Calculated properties

- NaSr2CrF8 [P2_1/c]: r2SCAN+U mean Bader basin volume (Na) 8.4 Å³, mean Bader basin volume (Sr) 16.0 Å³, mean Bader basin volume (Cr) 7.5 Å³, mean Bader basin volume (F) 14.7 Å³